Calculated properties

When monoclinic CaYAgGe (space group No. 12) is calculated with MACE-MPA-0 (machine-learned potential), the volume is 25.1 Å³ per atom. We ran PET-OMat-S (machine-learned potential) on monoclinic VMoCo2Ni2 (space group No. 5) and found that its volume is 11.8 Å³ per atom.